Task: estimate the DD-PBE0 on HSE06 geometries result for Ga-site Sb in GaP (charge -1, spin 1/2, about C3v symmetry, nucleus: P with 3 Ga at 2.33 to 2.34 Å, 2.99 Å from the atom with the most spin) (remark: the isotropic part lacks core polarization).
Answer: isotropic component of the phosphorus-31 hyperfine tensor 544 MHz and dipolar ³¹P hyperfine coupling T (A∥ = A_iso + 2T) 28.2 MHz